Within r2SCAN molecular dynamics, the recoil ejection of Br from the surface of hydroxylated monoclinic HfO2(001), with 7.6 bridging OH per nm², then modified (OH replaced by Br: 3.8 per nm²) (kick along the outward normal to the Br atom, which has 2 Br-Hf bonds to the surface and lies 0.87 Å below the highest atom, 1.06 nm² cell at 0 K, one trajectory after a recoil of 6.37 eV) (remark: the fragment may still share charge with the slab where its flight was stopped) is found to have an E_kin,⊥ of the Br atom at 13.3 fs of 5.72 eV, an E_kin,⊥ of the Br atom at 28.3 fs of 4.54 eV, an E_kin,⊥ of the Br atom at 43.3 fs of 3.56 eV, an E_kin,⊥ of the Br atom at 61.3 fs of 2.71 eV, an E_kin,⊥ of the Br atom at 82.3 fs of 2.06 eV and an E_kin,⊥ of the Br atom at 106.3 fs of 1.58 eV.